DFT results

* SnGe [P63mc]: PET-MAD-S 1.6 (machine-learned potential) relative total energy (I-4m2 phase taken as zero) -255.3 meV atom⁻¹
* CdHgSeTe [R3m, No. 160]: Stillinger-Weber (force field) relative total energy (I-4m2 phase taken as zero) 18.65 meV atom⁻¹
* α-cristobalite SiO2 [P41212]: non-SCC DFTB (tight binding) relative total energy (I-4m2 phase taken as zero) -8.06 meV atom⁻¹
* rocksalt aluminum antimonide: LDA (remark: doubtful) relative total energy (I-4m2 phase taken as zero) -51.01 meV atom⁻¹
* SiIn [P63mc]: PET-OMAD-S (machine-learned potential) relative total energy (I-4m2 phase taken as zero) 122.4 meV atom⁻¹
* 2H-SiGe: GGA-PBE relative total energy (I-4m2 phase taken as zero) -270.7 meV atom⁻¹
* GeSb$_{2}$S$_{4}$ [R-3m, No. 166]: PET-MAD-S 1.6 (machine-learned potential) (remark: doubtful: it includes the strain energy of another functional's geometry) relative total energy (I-4m2 phase taken as zero) 92.56 meV atom⁻¹
* SiGa [P6$_{3}$mc, No. 186]: SCAN (remark: doubtful: it includes the strain energy of another functional's geometry) relative total energy (I-4m2 phase taken as zero) -29.66 meV atom⁻¹
* GeSb$_{2}$Se$_{4}$ [R3m, No. 160]: PET-OMAD-S (machine-learned potential) (remark: doubtful: it includes the strain energy of another functional's geometry) relative total energy (I-4m2 phase taken as zero) -72.75 meV atom⁻¹
* SnSi2 [P6/mmm]: GFN1-xTB (tight binding) (remark: doubtful: it relaxed to a cell whose proportions differ from the given one's by over 8%) relative total energy (I-4m2 phase taken as zero) 70.16 meV atom⁻¹